Simulation summary

NaSi₃As₃ (space group Pbam), temperature: 300 by Boltzmann equation in r2SCAN+rVV10 → lattice thermal conductivity (κ_xx + κ_yy + κ_zz)/3 at room temperature (r2SCAN, BTE) 1.97 W/m·K, lattice thermal conductivity along the least conductive direction at room temperature (dispersion-corrected r2SCAN) 0.42 W/m·K, r2SCAN+rVV10 anisotropy ratio (max/min) of the lattice thermal conductivity at room temperature 11.1, mode-averaged phonon linewidth normalized by frequency at room temperature in r2SCAN with van der Waals corrections 2.5 %, r2SCAN BTE coherent share of κ_lat at room temperature 8.59 %
Ag₂MgGeTe₄ (space group I-42m), temperature: 300 by Boltzmann equation in r2SCAN → lattice thermal conductivity (κ_xx + κ_yy + κ_zz)/3 at room temperature (r2SCAN, BTE) 1.10 W/m·K, lowest directional κ_L at room temperature (r2SCAN, phonon BTE) 0.84 W/m·K, lattice thermal conductivity anisotropy ratio κ_max/κ_min at room temperature (BTE, r2SCAN) 1.45, mean relative phonon linewidth at room temperature (r2SCAN) 4.3 %, r2SCAN BTE coherent share of κ_lat at room temperature 9.00 %